{"formula": "tetragonal CuBe₂GaTe₄", "sg": "I4̄", "xc": "the Bethe-Salpeter equation for an X-ray absorption spectrum (on r²SCAN's bands)", "remark": "at one of Be's 2 sites", "X-ray absorption cross section at the first maximum of the beryllium K edge from the Bethe–Salpeter equation [Mb]": 7.50}